According to r2SCAN+rVV10, Mg3PdCu (#63) has a theoretical density of 4.84 g cm⁻³, a decomposition energy (negative if stable) of 37 meV atom⁻¹, an atomisation energy per atom of 3.11 eV per atom and a density of states at the Fermi energy of 0.30 per eV per atom.